DFT results

Within PBEsol on r²SCAN+rVV10 geometries, a free-standing (-111) film of 6 cation layers cut from monoclinic (P21/c) ZrO2 (2×1 cell, bare, doped with 2 Al for Zr and 1 O vacancy per 89 Å² cell, dopants in the second cation layer) (remark: the same calculation in r2SCAN+rVV10 missed its lab check) is found to have a ΔE_seg vs. mid-slab site (< 0 if segregation is favored) of -0.239 eV per Al.